crystal  space group  case  method  remark  result
SiC3  P-4m2  -  PET-MAD-S 1.6 (machine-learned potential)  -  highest phonon frequency at q = 0 for the cell used in the calculation 1107 cm-1
AsF5  I4/m  -  PBE+D3(BJ)  -  highest phonon frequency at q = 0 for the cell used in the calculation 751.1 cm-1
MgCdSeS  Cm  -  r2SCAN  -  highest phonon frequency at q = 0 for the cell used in the calculation 321.8 cm-1
Ge3N2O3  Cmcm  -  PBEsol  -  highest phonon frequency at q = 0 for the cell used in the calculation 843.5 cm-1
AlBN2  P-4m2  -  r2SCAN+D3(BJ)  -  highest phonon frequency at q = 0 for the cell used in the calculation 959.5 cm-1
ordered Hf0.75Ti0.25O2  P-43m  -  PBE  -  highest phonon frequency at q = 0 for the cell used in the calculation 719.8 cm-1
W3Au5  Im-3m  -  EAM (force field)  -  highest phonon frequency at q = 0 for the cell used in the calculation 177.0 cm-1
Na2PdF4  P21/c  -  r2SCAN  -  highest phonon frequency at q = 0 for the cell used in the calculation 520.2 cm-1
Na4Li2MnCl8  I4/mmm  -  PBE  -  highest phonon frequency at q = 0 for the cell used in the calculation 256.4 cm-1; maximum local spin moment 4.374 μ_B
ordered AlAs0.5P0.5  P-4m2  -  PBE  -  highest phonon frequency at q = 0 for the cell used in the calculation 402.7 cm-1; mixing energy relative to AlAs and AlP in the F-43m structure 8.070 meV/atom
ZnCdNi4O8  F-43m  -  SevenNet-0 (machine-learned potential)  -  highest phonon frequency at q = 0 for the cell used in the calculation 545.0 cm-1
ordered Cd0.25Hg0.75Te  P-43m  -  PBEsol  -  highest phonon frequency at q = 0 for the cell used in the calculation 144.0 cm-1; mixing energy relative to HgTe and CdTe in the F-43m structure 3.265 meV/atom
K4Bi2O5  Amm2  -  MACE-MPA-0 (machine-learned potential)  -  highest phonon frequency at q = 0 for the cell used in the calculation 607.6 cm-1
zinc blende Si0.5Ge0.5  -  -  r2SCAN  -  highest phonon frequency at q = 0 for the cell used in the calculation 417.6 cm-1
zinc selenide  -  -  LDA  -  highest phonon frequency at q = 0 for the cell used in the calculation 224.7 cm-1
ScIn2Y3Al6N12  P31m  -  PET-OMAD-S+D3(BJ) (machine-learned potential)  -  highest phonon frequency at q = 0 for the cell used in the calculation 799.4 cm-1; mixing energy relative to InYAl2N4 and ScYAl2N4 in the P3m1 structure 3.744 meV/atom
gallium fluoride  Pm-3m  -  PBEsol  -  highest phonon frequency at q = 0 for the cell used in the calculation 687.4 cm-1
NaGaTe2  I-42d  -  r2SCAN  -  highest phonon frequency at q = 0 for the cell used in the calculation 215.4 cm-1
B1 zinc oxide  -  -  r2SCAN  -  highest phonon frequency at q = 0 for the cell used in the calculation 474.7 cm-1
Bi2GaSbS6  -  2D form  PBEsol  -  highest phonon frequency at q = 0 for the cell used in the calculation 307.1 cm-1
InGaO3  R3c  -  PBEsol  -  highest phonon frequency at q = 0 for the cell used in the calculation 632.3 cm-1; mixing energy relative to Ga2O3 and In2O3 in the R-3c structure 21.30 meV/atom
ZrSn2GeSi2N8  Pm  -  MACE-MPA-0 (machine-learned potential)  -  highest phonon frequency at q = 0 for the cell used in the calculation 801.5 cm-1
K2PbPBr  Cmmm  -  r2SCAN  doubtful: the k-mesh, or the interpolation on it, may be too coarse  highest phonon frequency at q = 0 for the cell used in the calculation 275.8 cm-1
Co2TiSnO6  R3  -  PBE  -  highest phonon frequency at q = 0 for the cell used in the calculation 610.0 cm-1; maximum local spin moment 2.482 μ_B; mixing energy relative to CoTiO3 and CoSnO3 in the R-3 structure 27.48 meV/atom